[SCAN] MnIr4CuGa2 (space group No. 123) (remark: not the ground state): density of states within about 0.2 eV of the Fermi level = 0.650 states/eV per atom, spin polarisation near the Fermi level = 45.90 %, largest spin moment on one atom = 3.530 μB
[HISS] MoPt7 (space group No. 187): bulk modulus = 295 GPa
[SevenNet-0 (machine-learned potential)] In5As2Sb3 (space group No. 71): formation energy = -0.03 eV/atom
[HSE03] Sr3NiNb2O9 (space group No. 164): theoretical band gap = 3.70 eV
[DFT (LDA)] Hf3NbO8 (space group No. 115): density of states within about 0.4 eV of the Fermi level = 0.297 states/eV per atom
[EV93] MnAg3Se4 (space group I-42m), spins alternating (110) planes: largest spin moment on one atom = 2.334 μB
[BLYP] LiCoC4O4 (space group No. 215), at 8 GPa: theoretical smallest direct gap = 4.243 eV
[rev-vdW-DF2] SbS2 (space group C2/m), started as C2: formation energy = -0.35 eV/atom
[SevenNet-l3i5+D3(BJ) (machine-learned potential)] C6H8Ga2O4 (space group No. 2): volume = 9.9 Å³/atom
[HSEsol] LiNbIrAl (space group No. 111), -0.8% biaxial strain in the (100) plane: theoretical band gap = 0.00 eV
[BEEF-vdW] UHg2 (space group No. 191): lowest optical phonon at the zone centre (negative if imaginary) = 39.54 cm⁻¹
[DFT (LDA)] Y3Pt (space group No. 63), at 6 GPa: density of states within about 0.2 eV of the Fermi level = 1.154 states/eV per atom